Simulation summary

- La4AsS7 (P-4m2, #115): GAM density of states within about 0.4 eV of the Fermi energy 0.218 states/eV per atom
- In2Al6N4Sb3As (Cm, #8): MS-PBEl density of states within about 0.4 eV of the Fermi energy 0.152 states/eV per atom